{"compound": "germanium–hydrogen bond cleavage by HF in aqueous media for germanium modeled as a Ge(GeH3)2F–H cluster", "system": "3 further explicit waters, etchant at 1 mol/L, associative path", "method": "r²SCAN-D4/SMD//B3LYP-D4", "remark": "this method missed its lab check; ωB97M-V's barriers for Ge and SiGe are far above those from measured etch rates", "maximum Gibbs energy rise from the reactants or any minimum to a later transition state at 25 °C [kJ mol⁻¹]": 100.7, "log10(k_Eyring/s⁻¹) per bond at 25 °C with 1 mol/L etchant": -4.9}
{"compound": "amorphous In-Ga-Zn oxide (In:Ga:Zn = 3:1:1)", "system": "O atom (bonded to 2 In and 1 Ga; 2.82 Å from the defect) at an O vacancy (charge 0; the missing O was bonded to 3 In; nearest metals In at 1.7 Å, In at 1.8 Å, In at 2.2 Å, In at 3.2 Å and Ga at 3.6 Å)", "method": "HSE06 on r²SCAN geometries", "remark": "such values missed their lab check; a learned potential made the glass", "¹⁷O NMR quadrupolar coupling parameter C_Q [MHz]": 4.08}
{"compound": "gaseous InH2(NEt2)", "system": "name: (diethylamido)dihydridoindium", "method": "ωB97X-D3(BJ)", "ZPE [eV]": 4.131}
{"compound": "Ru(0001) (clean surface)", "system": "reaction SiH2(NEt2)2 → C8H21N2Si* + H* (by C-H scission; SiH2(NEt2)2 = bis(diethylamino)silane), 1.57 nm² cell, gas at 10 Pa", "method": "transition-state theory on r²SCAN+rVV10", "remark": "this method missed its lab check on sticking probabilities; a lower path may exist; other bonds change too; with estimated vibrations", "log10 of the net rate per site in s⁻¹ at 150 °C, for this reaction in the absence of competing ones": 4.3, "log10 of the net rate per site in s⁻¹ at 250 °C, for this reaction in the absence of competing ones": 4.2, "log10 of the net rate per site in s⁻¹ at 350 °C, for this reaction in the absence of competing ones": 4.2, "log10 of the net rate per site in s⁻¹ at 450 °C, for this reaction in the absence of competing ones": 4.2}
{"compound": "Al0.75Sc0.25N in the NaCl (B1) structure containing 2.08% calcium and 2.08% hafnium on the metal sites", "system": "stress-free, one quasi-random Al34Sc12HfCaN48 cell", "method": "r²SCAN+rVV10", "Bader charge of Al (average) [e]": 2.52, "Bader charge of Sc (average) [e]": 1.89, "Bader charge of Ca (average) [e]": 1.36, "Bader charge of Hf (average) [e]": 2.42, "Bader charge of N (average) [e]": -2.34}
{"compound": "ZrCp2Cl2 adsorbed on α-cristobalite SiO2(101) with 4.9 single silanols per nm²", "system": "coverage 0.61 per nm², intact", "method": "ωB97M-V//r²SCAN+rVV10", "remark": "the same calculation in r2SCAN+rVV10 missed its lab check", "ΔE_ads (negative means binding) [eV]": -0.98}
{"compound": "amorphous Al2O3 with 7.2 OH per nm²", "system": "N atom (in C12H33HfN4; bonded to 2 C and Hf; one of 3 alike) of reacted Hf(NEtMe)4 (turned into C12H33HfN4 (with H from the slab, on O)), coverage 0.45 per nm²", "method": "HSE06 ΔSCF on r²SCAN+rVV10 geometries", "remark": "its lab check passed, but had no case like this; one small patch, and a learned potential made the glass; the surface is metastable, as it has a lower form; other products may be lower", "N 1s core-level binding energy (CLBE, from the surface's pre-adsorption vacuum level, aligned to one measured peak) [eV]": 402.91}
{"compound": "clean Si0.75Ge0.25(001)-2×1", "system": "band of the antisymmetric Si-H stretch of SiH2 bonded to Si (one mode per cell) at the reacting site after the step Si2H6(g) → Si2H5* + H* (at the two atoms of one dimer (bare Si and bare Si)), 2.4 nm² cell", "method": "r²SCAN+rVV10", "remark": "the product may have lower forms", "mean bond length ⟨r⟩ of the stretching bonds [Å]": 1.485, "Cartesian spring constant between the bonded atoms along the internuclear axis [eV/Å²]": 16.8}
{"compound": "amorphous In-Ga-Zn-O (In:Ga:Zn = 3:1:2)", "system": "In atom (bonded to 6 O at 2.09 to 2.32 Å), defect-free, quenched sample 5", "method": "HSE06 on r²SCAN geometries", "remark": "such values missed their lab check, which had only other elements; a learned potential made the glass", "¹¹⁵In quadrupole coupling C_Q (eQV_zz/h) [MHz]": -281}
{"compound": "substitutional defect Al_Sn in an unsupported 1T-SnSe2 sheet one monolayer thick", "method": "hybrid DFT (HSE06)", "remark": "not checked against measurements", "formation energy when neutral (from fcc Al and α-Sn) [eV]": -0.12}
{"compound": "polar orthorhombic (Pca21) Hf0.5Zr0.5O2 with Zn on 3.12% of the cation sites and compensating vacancies on 1.56% of the O sites", "system": "(001) film at +2% biaxial strain, one quasi-random Zr16Hf15ZnO63 cell", "method": "DFT (LDA)", "remark": "not checked against measurements", "a-axis lattice parameter [Å]": 5.294, "b-axis length [Å]": 5.095, "c-axis length [Å]": 4.963}
{"compound": "gas-phase reaction Si(CH3)3(OCH3) + SiH(NH2)3 → SiH(CH3)3 + Si(NH2)3(OCH3)", "system": "second reactant: a molecular model of a hydride on nitride; surface modeled: silicon nitride", "method": "PW6B95-D3(BJ)//ωB97X-D3(BJ)", "remark": "not checked against measurements", "activation enthalpy at 298 K relative to the separated reactants on the singlet surface [kJ mol⁻¹]": 98.7}